Simulation summary

At the r²SCAN level, V6Cu7Al (C2/m) shows a net magnetic moment of 0.00 μB/atom.